compound; space group; case; method; net magnetic moment μ [μB per atom]
Ni₇Cu₂ intermetallic; P6̄2m; -; DFT (PBEsol); 0.40
Fe₃RhPt₂ intermetallic; P3m1; at the lattice parameters of Ru₃RhPt₂; HSE06 hybrid DFT; 1.88
gadolinium hydride (GdH₃); P6₃/mmc; biaxial ε∥ = -1%, (0001) plane; DFT (PBEsol); 1.75
Fe8Ag; I4/mmm; -; DFT (PBEsol); 2.17
MnFe₄Pt₃ intermetallic; Pm; -; BLYP; 0.00
VNi2Si3; Fmmm; -; PBEsol+SOC; 0.12
Fe5Al3; Im-3m; +2% biaxial strain in the (001) plane; r2SCAN meta-GGA; 1.45
AgMnSi; P4/nmm; -; MS2; 0.72
titanium telluride (TiTe₃); P4/mmm; biaxial ε∥ = -2%, (110) plane; SCAN+rVV10; 0.53
MnLaNP; P4/nmm; -; r2SCAN meta-GGA; 0.47
C₄H₁₄Cl₂CoN₂O₆; P2₁/c; -; WC; 0.10
cesium chromium oxide (Cs₃CrO₈); I4̄2m; -; vdW-DF2; 0.08